1. Al₂SbAs (P-4m2), Ar interstitial defect (Arᵢ), atomically ordered alloy: DD-RSH-CAM d_NN(Ar–As) at q = +2 2.78 angstrom